First-principles data

HSE06@PBE predicts that hexagonal HgS$_{2}$Zn [No. 186] has a computed largest eigenvalue gap in the neighborhood of the Fermi level of 1.408 eV and a computed energy gap between occupied and unoccupied states of 1.408 eV.
DFT (r2SCAN) predicts that the neutral oxygen vacancy (5-fold site) in monoclinic O$_{6}$SnSr$_{2}$Ti [No. 12] (30 atoms per supercell) has a computed largest eigenvalue gap in the neighborhood of the Fermi level of 2.447 eV and a computed energy gap between occupied and unoccupied states of 2.447 eV.
DFT-PBEsol predicts that P substituting for Se in Cd4Se2STe [Pmm2] (25% P) has a computed largest eigenvalue gap in the neighborhood of the Fermi level of 0.321 eV and a computed energy gap between occupied and unoccupied states of 0.000 eV.
hybrid DFT (HSE06) gives spinel zinc indate a computed largest eigenvalue gap in the neighborhood of the Fermi level of 2.952 eV and a computed energy gap between occupied and unoccupied states of 2.952 eV.